Computed values

monoclinic C₂₀H₄F₁₀O₆ [P2₁/c] by r2SCAN+rVV10 => shortest C–H bond length 1.09 angstrom, shortest C–O bond length 1.20 angstrom, closest C–C contact distance 1.21 angstrom, shortest C–F bond length 1.33 angstrom
rhombohedral HfNbC₂ [R3̄m] by r2SCAN => shortest Nb–C bond length 2.26 angstrom, shortest Hf–C bond length 2.30 angstrom
Ni2Ta9S6 [P-62m] by r2SCAN => shortest Ta–S bond length 2.39 angstrom, shortest Ni–Ta bond length 2.49 angstrom
monoclinic In₂Se₅ [Cc] by r2SCAN+rVV10 => closest Se–Se contact distance 2.38 angstrom, shortest In–Se bond length 2.55 angstrom
Sr4PtZr3O12 [P-1] by r2SCAN => shortest Pt–O bond length 2.02 angstrom, shortest Zr–O bond length 2.06 angstrom, shortest Sr–O bond length 2.51 angstrom
Cu2CoSiS4 [I-42m] by r2SCAN => shortest Si–S bond length 2.16 angstrom, shortest Cu–S bond length 2.27 angstrom, shortest Co–S bond length 2.31 angstrom
orthorhombic gadolinium scandate by r2SCAN => shortest Sc–O bond length 2.09 angstrom, shortest Gd–O bond length 2.26 angstrom
tetragonal Zr₃SiO₈ [I4̄2m] by r2SCAN => shortest Si–O bond length 1.66 angstrom, shortest Zr–O bond length 2.03 angstrom
Mg7Al22O40 [Cm] by r2SCAN => shortest Al–O bond length 1.71 angstrom, shortest Mg–O bond length 1.90 angstrom
AuAlS2 [Pccm] by r2SCAN+rVV10 => shortest Al–S bond length 2.28 angstrom, shortest Au–S bond length 2.32 angstrom
triclinic KIn₂TaCl₈ [P1̄] by r2SCAN+rVV10 => shortest Ta–Cl bond length 2.33 angstrom, shortest In–Cl bond length 2.75 angstrom, shortest K–Cl bond length 3.11 angstrom
tetragonal BiGa₂S₄ [P4/nnc] by r2SCAN => shortest Ga–S bond length 2.29 angstrom, shortest Bi–S bond length 2.85 angstrom